Relaxed structures from a DFT study of N2H4 adsorbed on Rh(211) precovered with 1.7 (MeCp) per nm²

They can include metastable forms and reference structures, such as a clean host or a free molecule. Learned potentials proposed many of the starting structures, and made any amorphous part.

A slab (C18H25N2Rh120), relaxed in rev-vdW-DF2 with the first 60 atoms held:
165
Lattice="13.4753 0 0 -2.6951 13.2031 0 0 0 25" pbc="T T F"
Rh 6.738 0 6
Rh -0.27 1.32 6
Rh 6.199 2.641 6
Rh -0.808 3.961 6
Rh 5.66 5.281 6
Rh -1.347 6.601 6
Rh 5.121 7.922 6
Rh -1.887 9.242 6
Rh 4.582 10.562 6
Rh -2.426 11.883 6
Rh 2.156 0.44 6.778
Rh 8.624 1.76 6.778
Rh 1.617 3.081 6.778
Rh 8.085 4.401 6.778
Rh 1.078 5.721 6.778
Rh 7.546 7.042 6.778
Rh 0.539 8.362 6.778
Rh 7.007 9.682 6.778
Rh 0 11.002 6.778
Rh 6.468 12.323 6.778
Rh 11.05 0.88 7.556
Rh 4.043 2.2 7.556
Rh 10.511 3.521 7.556
Rh 3.504 4.841 7.556
Rh 9.972 6.161 7.556
Rh 2.965 7.482 7.556
Rh 9.433 8.802 7.556
Rh 2.426 10.122 7.556
Rh 8.894 11.443 7.556
Rh 1.887 12.763 7.556
Rh 0 0 8.334
Rh 6.468 1.32 8.334
Rh -0.539 2.641 8.334
Rh 5.929 3.961 8.334
Rh -1.078 5.281 8.334
Rh 5.39 6.601 8.334
Rh -1.617 7.922 8.334
Rh 4.851 9.242 8.334
Rh -2.156 10.562 8.334
Rh 4.312 11.883 8.334
Rh 8.894 0.44 9.112
Rh 1.887 1.76 9.112
Rh 8.355 3.081 9.112
Rh 1.347 4.401 9.112
Rh 7.816 5.721 9.112
Rh 0.808 7.042 9.112
Rh 7.277 8.362 9.112
Rh 0.27 9.682 9.112
Rh 6.738 11.002 9.112
Rh -0.269 12.323 9.112
Rh 4.312 0.88 9.89
Rh 10.78 2.2 9.89
Rh 3.773 3.521 9.89
Rh 10.241 4.841 9.89
Rh 3.234 6.161 9.89
Rh 9.702 7.482 9.89
Rh 2.695 8.802 9.89
Rh 9.163 10.122 9.89
Rh 2.156 11.443 9.89
Rh 8.624 12.763 9.89
Rh 12.653 3.948 10.644
Rh 12.112 6.597 10.642
Rh 13.193 1.315 10.668
Rh 6.18 2.637 10.66
Rh 5.641 5.278 10.659
Rh 5.101 7.924 10.664
Rh 11.567 9.251 10.657
Rh 4.566 10.561 10.662
Rh 11.037 11.882 10.664
Rh 4.033 13.198 10.661
Rh 2.144 0.429 11.426
Rh 8.602 1.749 11.401
Rh 1.594 3.077 11.428
Rh 8.067 4.399 11.386
Rh 1.056 5.7 11.422
Rh 7.526 7.048 11.393
Rh 0.506 8.357 11.403
Rh 6.98 9.689 11.424
Rh -0.017 11.022 11.427
Rh 6.454 12.308 11.42
Rh 11.057 0.865 12.197
Rh 4.045 2.207 12.209
Rh 10.507 3.522 12.188
Rh 3.503 4.835 12.186
Rh 9.969 6.17 12.174
Rh 2.973 7.467 12.194
Rh 9.426 8.816 12.222
Rh 2.424 10.135 12.192
Rh 8.892 11.436 12.198
Rh 1.889 12.766 12.185
Rh 6.465 1.329 13.026
Rh 12.932 2.638 13.04
Rh 5.939 3.968 13.041
Rh 12.388 5.269 12.979
Rh 5.395 6.593 13.035
Rh 11.841 7.926 12.995
Rh 4.839 9.248 13.044
Rh 11.311 10.567 13.028
Rh 4.309 11.895 13.04
Rh 10.779 13.19 13.024
Rh 8.865 0.476 13.68
Rh 1.862 1.749 13.67
Rh 8.347 3.104 13.696
Rh 7.794 5.711 13.69
Rh 0.768 7.054 13.687
Rh 7.261 8.326 13.677
Rh 0.243 9.64 13.675
Rh 1.277 4.404 13.849
Rh 6.678 11.002 13.829
Rh -0.323 12.297 13.906
Rh 4.316 0.859 14.435
Rh 10.718 2.215 14.412
Rh 2.635 8.782 14.399
Rh 3.707 3.51 14.459
Rh 10.226 4.812 14.475
Rh 3.162 6.166 14.466
Rh 9.692 7.471 14.451
Rh 9.073 10.092 14.508
Rh 2.11 11.389 14.481
Rh 8.564 12.78 14.467
H -1.164 5.858 15.46
C 1.45 4.48 16.004
N 11.426 5.752 16.008
C 6.81 11.1 15.985
C -0.353 11.548 15.988
C -0.373 12.979 16.037
H -1.234 10.914 16.098
H 1.416 0.367 16.186
N 10.893 7.101 16.197
H 6.671 8.27 16.25
C 2.499 3.468 16.256
H 0.428 4.27 16.344
C 2.096 5.786 16.296
H 11.665 7.783 16.256
C 7.844 10.083 16.314
H 5.767 10.913 16.271
C 1.018 11.106 16.317
C 7.431 12.415 16.264
C 3.683 0.26 16.351
H 9.542 0.09 16.545
C 3.737 4.133 16.548
C 1.833 12.272 16.538
H 2.247 2.452 16.551
C 3.492 5.58 16.579
H 1.535 6.667 16.615
C 9.076 10.775 16.594
C 8.82 12.216 16.572
H 1.23 10.122 16.743
H 11.627 5.298 16.909
H 5.449 6.39 16.932
C 7.424 8.761 16.89
H 3.801 13.072 16.922
H 3.842 1.139 16.986
H 4.61 3.68 17.022
H 8.266 8.062 16.997
H 10.342 7.115 17.061
H 4.133 7.577 17.1
H 9.924 10.338 17.128
H 9.474 12.946 17.051
C 4.415 6.529 17.281
H 3.632 11.332 17.267
C 3.118 12.303 17.314
H 6.966 8.918 17.886
H 4.4 6.346 18.372
H 2.918 12.535 18.377

A slab (C18H25N2Rh120), relaxed in rev-vdW-DF2 with the first 60 atoms held:
165
Lattice="13.4753 0 0 -2.6951 13.2031 0 0 0 25" pbc="T T F"
Rh 6.738 0 6
Rh -0.27 1.32 6
Rh 6.199 2.641 6
Rh -0.808 3.961 6
Rh 5.66 5.281 6
Rh -1.347 6.601 6
Rh 5.121 7.922 6
Rh -1.887 9.242 6
Rh 4.582 10.562 6
Rh -2.426 11.883 6
Rh 2.156 0.44 6.778
Rh 8.624 1.76 6.778
Rh 1.617 3.081 6.778
Rh 8.085 4.401 6.778
Rh 1.078 5.721 6.778
Rh 7.546 7.042 6.778
Rh 0.539 8.362 6.778
Rh 7.007 9.682 6.778
Rh 0 11.002 6.778
Rh 6.468 12.323 6.778
Rh 11.05 0.88 7.556
Rh 4.043 2.2 7.556
Rh 10.511 3.521 7.556
Rh 3.504 4.841 7.556
Rh 9.972 6.161 7.556
Rh 2.965 7.482 7.556
Rh 9.433 8.802 7.556
Rh 2.426 10.122 7.556
Rh 8.894 11.443 7.556
Rh 1.887 12.763 7.556
Rh 0 0 8.334
Rh 6.468 1.32 8.334
Rh -0.539 2.641 8.334
Rh 5.929 3.961 8.334
Rh -1.078 5.281 8.334
Rh 5.39 6.601 8.334
Rh -1.617 7.922 8.334
Rh 4.851 9.242 8.334
Rh -2.156 10.562 8.334
Rh 4.312 11.883 8.334
Rh 8.894 0.44 9.112
Rh 1.887 1.76 9.112
Rh 8.355 3.081 9.112
Rh 1.347 4.401 9.112
Rh 7.816 5.721 9.112
Rh 0.808 7.042 9.112
Rh 7.277 8.362 9.112
Rh 0.27 9.682 9.112
Rh 6.738 11.002 9.112
Rh -0.269 12.323 9.112
Rh 4.312 0.88 9.89
Rh 10.78 2.2 9.89
Rh 3.773 3.521 9.89
Rh 10.241 4.841 9.89
Rh 3.234 6.161 9.89
Rh 9.702 7.482 9.89
Rh 2.695 8.802 9.89
Rh 9.163 10.122 9.89
Rh 2.156 11.443 9.89
Rh 8.624 12.763 9.89
Rh 12.652 3.948 10.647
Rh 12.111 6.597 10.648
Rh 13.192 1.316 10.666
Rh 6.18 2.635 10.661
Rh 5.641 5.279 10.658
Rh 5.102 7.924 10.662
Rh 11.568 9.249 10.657
Rh 4.567 10.561 10.663
Rh 11.044 11.883 10.656
Rh 4.033 13.198 10.662
Rh 2.14 0.43 11.429
Rh 8.604 1.747 11.402
Rh 1.594 3.078 11.429
Rh 8.066 4.399 11.386
Rh 1.056 5.7 11.421
Rh 7.526 7.047 11.396
Rh 0.508 8.357 11.402
Rh 6.977 9.698 11.438
Rh -0.018 11.021 11.426
Rh 6.455 12.303 11.425
Rh 11.055 0.858 12.2
Rh 4.045 2.206 12.211
Rh 10.506 3.522 12.193
Rh 3.504 4.835 12.186
Rh 9.969 6.168 12.179
Rh 2.972 7.471 12.193
Rh 9.42 8.81 12.228
Rh 2.423 10.137 12.194
Rh 8.897 11.435 12.181
Rh 1.888 12.765 12.188
Rh 6.462 1.329 13.029
Rh 12.932 2.64 13.039
Rh 5.936 3.966 13.041
Rh 12.389 5.273 12.994
Rh 5.395 6.591 13.032
Rh 11.841 7.925 13.01
Rh 4.837 9.242 13.034
Rh 11.312 10.57 13.016
Rh 4.303 11.891 13.03
Rh 10.774 13.191 13.022
Rh 8.861 0.472 13.677
Rh 1.861 1.753 13.671
Rh 8.341 3.097 13.693
Rh 7.792 5.708 13.694
Rh 0.767 7.056 13.684
Rh 7.252 8.324 13.68
Rh 0.242 9.643 13.671
Rh 1.279 4.407 13.851
Rh 6.681 11 13.887
Rh -0.332 12.298 13.897
Rh 4.307 0.858 14.443
Rh 10.715 2.214 14.414
Rh 9.673 7.476 14.446
Rh 2.634 8.787 14.399
Rh 3.708 3.514 14.462
Rh 10.229 4.8 14.465
Rh 3.164 6.172 14.457
Rh 9.132 10.092 14.466
Rh 2.101 11.391 14.491
Rh 8.608 12.792 14.453
H 12.144 6.028 15.577
C 1.461 4.508 16.009
C 6.717 10.373 15.997
C -0.392 11.539 15.969
C 6.503 11.789 15.99
C -0.416 12.97 16.02
N 11.281 5.763 16.099
H 5.934 9.627 16.14
H -1.271 10.898 16.065
H 5.529 12.265 16.107
H 1.372 0.358 16.162
C 3.636 0.253 16.347
C 2.51 3.498 16.266
H 0.435 4.305 16.343
C 2.107 5.816 16.292
C 8.14 10.128 16.324
C 0.977 11.098 16.31
C 7.765 12.476 16.35
N 10.551 6.997 16.363
C 3.75 4.166 16.546
C 8.769 11.427 16.486
C 1.784 12.265 16.548
H 2.259 2.484 16.57
C 3.506 5.615 16.567
H 1.545 6.699 16.606
H 1.184 10.114 16.738
H 9.817 1.299 16.761
H 5.449 6.508 16.818
H 11.169 7.723 16.752
H 8.444 9.242 16.888
H 3.787 1.13 16.987
H 4.626 3.715 17.018
H 11.534 5.269 16.965
H 9.802 6.781 17.029
H 9.72 11.586 16.996
H 4.091 7.618 17.114
H 3.676 13.148 17.082
C 10.458 0.514 17.204
C 4.435 6.58 17.242
H 11.473 0.924 17.315
H 3.614 11.373 17.271
C 3.035 12.302 17.374
H 10.065 0.295 18.216
H 4.501 6.364 18.325
H 2.781 12.428 18.444

A slab (C18H25N2Rh120), relaxed in rev-vdW-DF2 with the first 60 atoms held:
165
Lattice="13.4753 0 0 -2.6951 13.2031 0 0 0 25" pbc="T T F"
Rh 6.738 0 6
Rh -0.27 1.32 6
Rh 6.199 2.641 6
Rh -0.808 3.961 6
Rh 5.66 5.281 6
Rh -1.347 6.601 6
Rh 5.121 7.922 6
Rh -1.887 9.242 6
Rh 4.582 10.562 6
Rh -2.426 11.883 6
Rh 2.156 0.44 6.778
Rh 8.624 1.76 6.778
Rh 1.617 3.081 6.778
Rh 8.085 4.401 6.778
Rh 1.078 5.721 6.778
Rh 7.546 7.042 6.778
Rh 0.539 8.362 6.778
Rh 7.007 9.682 6.778
Rh 0 11.002 6.778
Rh 6.468 12.323 6.778
Rh 11.05 0.88 7.556
Rh 4.043 2.2 7.556
Rh 10.511 3.521 7.556
Rh 3.504 4.841 7.556
Rh 9.972 6.161 7.556
Rh 2.965 7.482 7.556
Rh 9.433 8.802 7.556
Rh 2.426 10.122 7.556
Rh 8.894 11.443 7.556
Rh 1.887 12.763 7.556
Rh 0 0 8.334
Rh 6.468 1.32 8.334
Rh -0.539 2.641 8.334
Rh 5.929 3.961 8.334
Rh -1.078 5.281 8.334
Rh 5.39 6.601 8.334
Rh -1.617 7.922 8.334
Rh 4.851 9.242 8.334
Rh -2.156 10.562 8.334
Rh 4.312 11.883 8.334
Rh 8.894 0.44 9.112
Rh 1.887 1.76 9.112
Rh 8.355 3.081 9.112
Rh 1.347 4.401 9.112
Rh 7.816 5.721 9.112
Rh 0.808 7.042 9.112
Rh 7.277 8.362 9.112
Rh 0.27 9.682 9.112
Rh 6.738 11.002 9.112
Rh -0.269 12.323 9.112
Rh 4.312 0.88 9.89
Rh 10.78 2.2 9.89
Rh 3.773 3.521 9.89
Rh 10.241 4.841 9.89
Rh 3.234 6.161 9.89
Rh 9.702 7.482 9.89
Rh 2.695 8.802 9.89
Rh 9.163 10.122 9.89
Rh 2.156 11.443 9.89
Rh 8.624 12.763 9.89
Rh 12.117 6.596 10.649
Rh 13.192 1.322 10.659
Rh 6.183 2.637 10.658
Rh 12.661 3.961 10.659
Rh 5.641 5.278 10.656
Rh 5.107 7.925 10.66
Rh 11.575 9.236 10.658
Rh 4.564 10.56 10.663
Rh 11.034 11.883 10.659
Rh 4.027 13.197 10.661
Rh 2.138 0.45 11.404
Rh 8.604 1.752 11.411
Rh 1.595 3.076 11.425
Rh 8.066 4.385 11.398
Rh 1.051 5.726 11.44
Rh 7.519 7.045 11.39
Rh 0.523 8.33 11.431
Rh 6.985 9.692 11.417
Rh -0.016 10.998 11.389
Rh 6.443 12.308 11.421
Rh 11.053 0.862 12.193
Rh 4.037 2.203 12.194
Rh 10.493 3.508 12.187
Rh 3.498 4.839 12.216
Rh 9.968 6.17 12.169
Rh 2.966 7.479 12.185
Rh 9.432 8.826 12.197
Rh 2.429 10.105 12.196
Rh 8.891 11.441 12.19
Rh 1.89 12.783 12.2
Rh 6.454 1.32 13.009
Rh 12.925 2.632 13.034
Rh 5.911 3.969 13.003
Rh 12.38 5.286 13.028
Rh 5.389 6.598 13.026
Rh 11.847 7.923 13.009
Rh 4.855 9.236 13.037
Rh 11.307 10.565 13.023
Rh 4.312 11.882 13.043
Rh 10.777 13.196 13.025
Rh 8.874 0.466 13.68
Rh 1.312 4.401 13.672
Rh 7.806 5.717 13.679
Rh 7.262 8.327 13.673
Rh 0.235 9.705 13.665
Rh -0.295 12.293 13.661
Rh 1.824 1.72 13.809
Rh 8.31 3.091 13.798
Rh 6.687 10.991 13.839
Rh 0.74 7.051 13.946
Rh 10.738 2.221 14.411
Rh 10.208 4.843 14.413
Rh 3.229 6.171 14.435
Rh 9.657 7.434 14.411
Rh 2.102 11.435 14.402
Rh 4.239 0.833 14.501
Rh 3.695 3.487 14.48
Rh 2.643 8.841 14.472
Rh 9.098 10.081 14.484
Rh 8.566 12.771 14.47
H 6.678 2.364 15.671
N 7.495 2.988 15.761
H 6.29 4.562 15.811
C 1.928 1.67 15.959
C 6.861 11.023 16.002
C 0.956 6.391 16.07
H 11.809 7.448 16.144
C 0.478 7.744 16.079
H -1.167 9.155 16.089
H 0.892 1.428 16.229
C 2.466 3.017 16.229
H 0.303 5.533 16.246
C 3.018 0.717 16.302
H 7.813 4.875 16.312
C 2.409 6.383 16.348
H 6.793 8.175 16.293
C 1.649 8.618 16.341
C 7.922 10.026 16.315
H 5.824 10.818 16.297
H -0.731 12.025 16.265
C 7.462 12.349 16.276
H 8.169 2.532 16.386
N 7.041 4.197 16.427
H 1.812 3.845 16.491
C 2.81 7.782 16.496
C -0.903 8.163 16.494
H 9.559 0.007 16.577
C 4.197 1.485 16.606
C 3.853 2.911 16.585
C 9.144 10.743 16.574
C 8.859 12.177 16.564
H 1.527 9.592 16.821
H 8.447 8.017 16.943
C 7.571 8.682 16.891
H 0.917 11.939 16.946
C 0.014 12.566 16.875
H 2.871 5.604 16.962
H 3.74 8.086 16.975
H 9.505 12.917 17.038
H 4.435 3.663 17.122
H 10.021 10.315 17.065
H 5.055 1.089 17.154
H -0.951 8.216 17.598
H 7.175 8.811 17.917
H -0.405 12.681 17.894

A slab (C18H25N2Rh120), relaxed in rev-vdW-DF2 with the first 60 atoms held:
165
Lattice="13.4753 0 0 -2.6951 13.2031 0 0 0 25" pbc="T T F"
Rh 6.738 0 6
Rh -0.27 1.32 6
Rh 6.199 2.641 6
Rh -0.808 3.961 6
Rh 5.66 5.281 6
Rh -1.347 6.601 6
Rh 5.121 7.922 6
Rh -1.887 9.242 6
Rh 4.582 10.562 6
Rh -2.426 11.883 6
Rh 2.156 0.44 6.778
Rh 8.624 1.76 6.778
Rh 1.617 3.081 6.778
Rh 8.085 4.401 6.778
Rh 1.078 5.721 6.778
Rh 7.546 7.042 6.778
Rh 0.539 8.362 6.778
Rh 7.007 9.682 6.778
Rh 0 11.002 6.778
Rh 6.468 12.323 6.778
Rh 11.05 0.88 7.556
Rh 4.043 2.2 7.556
Rh 10.511 3.521 7.556
Rh 3.504 4.841 7.556
Rh 9.972 6.161 7.556
Rh 2.965 7.482 7.556
Rh 9.433 8.802 7.556
Rh 2.426 10.122 7.556
Rh 8.894 11.443 7.556
Rh 1.887 12.763 7.556
Rh 0 0 8.334
Rh 6.468 1.32 8.334
Rh -0.539 2.641 8.334
Rh 5.929 3.961 8.334
Rh -1.078 5.281 8.334
Rh 5.39 6.601 8.334
Rh -1.617 7.922 8.334
Rh 4.851 9.242 8.334
Rh -2.156 10.562 8.334
Rh 4.312 11.883 8.334
Rh 8.894 0.44 9.112
Rh 1.887 1.76 9.112
Rh 8.355 3.081 9.112
Rh 1.347 4.401 9.112
Rh 7.816 5.721 9.112
Rh 0.808 7.042 9.112
Rh 7.277 8.362 9.112
Rh 0.27 9.682 9.112
Rh 6.738 11.002 9.112
Rh -0.269 12.323 9.112
Rh 4.312 0.88 9.89
Rh 10.78 2.2 9.89
Rh 3.773 3.521 9.89
Rh 10.241 4.841 9.89
Rh 3.234 6.161 9.89
Rh 9.702 7.482 9.89
Rh 2.695 8.802 9.89
Rh 9.163 10.122 9.89
Rh 2.156 11.443 9.89
Rh 8.624 12.763 9.89
Rh 12.654 3.948 10.644
Rh 12.113 6.597 10.641
Rh 13.193 1.315 10.668
Rh 6.18 2.637 10.66
Rh 5.642 5.279 10.659
Rh 5.101 7.924 10.664
Rh 11.567 9.252 10.657
Rh 4.567 10.561 10.662
Rh 11.038 11.882 10.664
Rh 4.034 13.198 10.661
Rh 2.144 0.429 11.426
Rh 8.603 1.749 11.401
Rh 1.594 3.077 11.429
Rh 8.067 4.399 11.386
Rh 1.056 5.7 11.422
Rh 7.527 7.048 11.393
Rh 0.506 8.357 11.404
Rh 6.98 9.689 11.425
Rh -0.017 11.022 11.427
Rh 6.454 12.307 11.42
Rh 11.058 0.866 12.197
Rh 4.045 2.207 12.208
Rh 10.507 3.521 12.188
Rh 3.503 4.836 12.186
Rh 9.97 6.17 12.173
Rh 2.973 7.468 12.194
Rh 9.427 8.817 12.221
Rh 2.424 10.135 12.192
Rh 8.892 11.437 12.198
Rh 1.89 12.766 12.185
Rh 6.465 1.329 13.025
Rh 12.933 2.638 13.041
Rh 5.939 3.968 13.04
Rh 12.388 5.269 12.979
Rh 5.396 6.593 13.034
Rh 11.841 7.926 12.992
Rh 4.839 9.249 13.044
Rh 11.313 10.568 13.028
Rh 4.31 11.895 13.04
Rh 10.78 13.191 13.024
Rh 8.865 0.476 13.68
Rh 1.862 1.75 13.671
Rh 8.347 3.105 13.696
Rh 7.794 5.711 13.69
Rh 0.768 7.054 13.687
Rh 7.263 8.326 13.677
Rh 0.243 9.64 13.675
Rh 6.679 11.001 13.831
Rh 1.277 4.405 13.852
Rh -0.322 12.297 13.907
Rh 4.317 0.86 14.435
Rh 10.718 2.215 14.412
Rh 2.636 8.782 14.399
Rh 3.708 3.511 14.458
Rh 10.226 4.814 14.476
Rh 3.163 6.167 14.465
Rh 9.693 7.469 14.453
Rh 9.077 10.093 14.507
Rh 2.111 11.389 14.48
Rh 8.563 12.78 14.467
H -1.144 5.822 15.463
C 1.457 4.483 16.008
N 11.437 5.748 16.001
C 6.817 11.094 15.988
C -0.346 11.55 15.991
C -0.369 12.98 16.039
H -1.226 10.914 16.102
H 1.419 0.367 16.189
N 10.938 7.114 16.167
H 11.728 7.779 16.166
C 2.506 3.47 16.258
C 2.104 5.789 16.298
H 6.696 8.262 16.26
C 7.858 10.083 16.317
H 5.775 10.902 16.275
C 1.026 11.11 16.319
C 7.431 12.413 16.264
C 3.686 0.263 16.351
H 0.436 4.273 16.352
H 9.538 0.085 16.544
C 3.745 4.135 16.547
C 1.839 12.277 16.538
H 2.254 2.454 16.554
C 3.501 5.582 16.577
H 1.544 6.67 16.619
C 9.085 10.783 16.593
C 8.821 12.222 16.571
H 1.239 10.127 16.746
H 11.614 5.301 16.91
H 5.46 6.39 16.923
C 7.448 8.76 16.896
H 3.807 13.081 16.914
H 3.845 1.143 16.986
H 4.62 3.682 17.019
H 8.295 8.068 17.002
H 9.472 12.957 17.049
H 10.427 7.171 17.053
H 4.147 7.579 17.092
H 9.938 10.351 17.124
C 4.427 6.532 17.275
H 3.642 11.342 17.262
C 3.126 12.312 17.309
H 6.992 8.915 17.894
H 4.415 6.351 18.366
H 2.93 12.545 18.372

A slab (C18H25N2Rh120), relaxed in rev-vdW-DF2 with the first 60 atoms held:
165
Lattice="13.4753 0 0 -2.6951 13.2031 0 0 0 25" pbc="T T F"
Rh 6.738 0 6
Rh -0.27 1.32 6
Rh 6.199 2.641 6
Rh -0.808 3.961 6
Rh 5.66 5.281 6
Rh -1.347 6.601 6
Rh 5.121 7.922 6
Rh -1.887 9.242 6
Rh 4.582 10.562 6
Rh -2.426 11.883 6
Rh 2.156 0.44 6.778
Rh 8.624 1.76 6.778
Rh 1.617 3.081 6.778
Rh 8.085 4.401 6.778
Rh 1.078 5.721 6.778
Rh 7.546 7.042 6.778
Rh 0.539 8.362 6.778
Rh 7.007 9.682 6.778
Rh 0 11.002 6.778
Rh 6.468 12.323 6.778
Rh 11.05 0.88 7.556
Rh 4.043 2.2 7.556
Rh 10.511 3.521 7.556
Rh 3.504 4.841 7.556
Rh 9.972 6.161 7.556
Rh 2.965 7.482 7.556
Rh 9.433 8.802 7.556
Rh 2.426 10.122 7.556
Rh 8.894 11.443 7.556
Rh 1.887 12.763 7.556
Rh 0 0 8.334
Rh 6.468 1.32 8.334
Rh -0.539 2.641 8.334
Rh 5.929 3.961 8.334
Rh -1.078 5.281 8.334
Rh 5.39 6.601 8.334
Rh -1.617 7.922 8.334
Rh 4.851 9.242 8.334
Rh -2.156 10.562 8.334
Rh 4.312 11.883 8.334
Rh 8.894 0.44 9.112
Rh 1.887 1.76 9.112
Rh 8.355 3.081 9.112
Rh 1.347 4.401 9.112
Rh 7.816 5.721 9.112
Rh 0.808 7.042 9.112
Rh 7.277 8.362 9.112
Rh 0.27 9.682 9.112
Rh 6.738 11.002 9.112
Rh -0.269 12.323 9.112
Rh 4.312 0.88 9.89
Rh 10.78 2.2 9.89
Rh 3.773 3.521 9.89
Rh 10.241 4.841 9.89
Rh 3.234 6.161 9.89
Rh 9.702 7.482 9.89
Rh 2.695 8.802 9.89
Rh 9.163 10.122 9.89
Rh 2.156 11.443 9.89
Rh 8.624 12.763 9.89
Rh 6.183 2.634 10.648
Rh 13.188 1.317 10.658
Rh 12.647 3.962 10.662
Rh 5.638 5.292 10.655
Rh 12.113 6.599 10.662
Rh 5.109 7.922 10.663
Rh 11.58 9.236 10.66
Rh 4.566 10.558 10.672
Rh 11.031 11.879 10.659
Rh 4.028 13.194 10.653
Rh 2.137 0.437 11.388
Rh 8.602 1.739 11.421
Rh 1.597 3.085 11.395
Rh 8.053 4.397 11.402
Rh 1.052 5.725 11.421
Rh 7.529 7.063 11.425
Rh 0.527 8.346 11.418
Rh 6.993 9.673 11.427
Rh -0.021 10.99 11.399
Rh 6.444 12.319 11.429
Rh 11.049 0.876 12.184
Rh 4.039 2.209 12.178
Rh 10.517 3.508 12.191
Rh 3.5 4.852 12.221
Rh 9.969 6.176 12.191
Rh 2.965 7.479 12.196
Rh 9.436 8.806 12.183
Rh 2.434 10.11 12.204
Rh 8.892 11.453 12.207
Rh 1.878 12.771 12.199
Rh 0.005 0.006 13.04
Rh 6.461 1.316 13.016
Rh -0.531 2.633 13.033
Rh 5.913 3.967 12.989
Rh 12.386 5.283 13.042
Rh 5.386 6.613 13.027
Rh 11.853 7.931 13.036
Rh 4.844 9.231 13.031
Rh -2.159 10.572 13.027
Rh 4.307 11.883 13.045
Rh 1.864 1.744 13.695
Rh 8.314 3.097 13.684
Rh 1.338 4.359 13.68
Rh 7.789 5.684 13.673
Rh 0.235 9.712 13.679
Rh 6.713 10.996 13.672
Rh -0.296 12.331 13.694
Rh 8.827 0.446 13.849
Rh 0.75 7.026 13.809
Rh 7.23 8.341 13.899
Rh 10.182 4.825 14.396
Rh 9.181 10.107 14.43
Rh 2.084 11.45 14.414
Rh 4.302 0.836 14.453
Rh 10.713 2.213 14.454
Rh 3.752 3.514 14.459
Rh 3.164 6.137 14.488
Rh 9.657 7.43 14.482
Rh 2.604 8.808 14.488
Rh 8.56 12.759 14.462
H 5.983 3.182 15.602
C 9.014 0.548 16.007
C 0.829 7.035 15.958
C 7.197 7.633 15.988
C 7.216 9.065 16.033
N 5.082 3.05 16.11
H 6.303 7.019 16.104
H -0.207 6.794 16.218
C 1.388 8.373 16.248
H 6.331 9.688 16.164
H 7.986 0.343 16.332
C 9.652 1.86 16.287
C 1.92 6.079 16.261
C 8.559 7.161 16.32
C 7.375 12.747 16.27
N 4.935 1.619 16.356
C 8.583 9.516 16.354
C 11.306 0.222 16.544
H 1.725 5.045 16.549
C 9.401 8.306 16.542
H 0.76 9.225 16.518
C 11.053 1.668 16.564
H 9.085 2.741 16.596
C 3.105 6.821 16.584
C 2.777 8.255 16.606
H 7.132 11.734 16.583
H 5.8 1.21 16.736
H 8.748 6.17 16.741
H -0.482 2.566 16.82
H 11.387 9.061 16.917
H 4.168 1.487 17.022
H 5.097 3.591 16.986
H 8.761 10.395 16.985
H 9.491 12.981 17.015
H 11.635 3.677 17.097
H 3.977 6.425 17.111
C 11.976 2.641 17.236
H 4.635 9.141 17.248
H 3.267 10.28 17.176
H 11.179 7.328 17.272
C 10.687 8.31 17.314
C 3.555 9.246 17.42
H 12.035 2.434 18.321
H 10.496 8.552 18.377
H 3.374 9.082 18.499
